Computed values

* MoNi6Cu [P4/mmm]: DFT (r2SCAN) mean atomic volume 11.1 Å³/atom
* Rb2SrSn2S4 (rubidium strontium tin sulfide) [C2/m, #12]: r2SCAN+rVV10 mean atomic volume 29.6 Å³/atom